Q: What does HSE06 give for ZrSeS (P-3m1)?
A: The calculated band gap Eg is 1.3 eV.
Experiment gives ZrSeS (P-3m1) a band gap of 1.46 eV (single crystal, n-type, approximate).

Q: What does HSE06 give for Tl2LaBr5 (Pnma)?
A: The calculated band gap Eg is 3.9 eV.

Q: What does PBE give for LuFe2Co3 (P6/mmm)?
A: The calculated band gap Eg is 0.0 eV.

Q: What does PBE0 give for matlockite-type BaIF?
A: The calculated band gap Eg is 5.7 eV.